Simulation summary

BiSc$_{2}$O$_{2}$ (I4/mmm) by PBEsol => 300 K resistivity of 8-nm-wide square nanowires calculated with spin-orbit interaction 26.9 uOhm cm
Hf$_{6}$NiSb$_{2}$ (P-62m) by PBEsol => 300 K resistivity of 8-nm-wide square nanowires calculated with spin-orbit interaction 20.7 uOhm cm
B1 HfC by PBEsol => 300 K resistivity of 8-nm-wide square nanowires calculated with spin-orbit interaction 45.1 uOhm cm
Zr$_{5}$CuPb$_{3}$ (P6$_{3}$/mcm) by PBEsol => 300 K resistivity of 8-nm-wide square nanowires calculated with spin-orbit interaction 42.9 uOhm cm